LaCuO3 in R-3c, neutral Cu vacancy, Cu-rich by r2SCAN -> defect formation enthalpy ΔH_f 4.02 eV
LiScSe2 in R-3m, no. 166 by r2SCAN -> E_f -1.83 eV atom⁻¹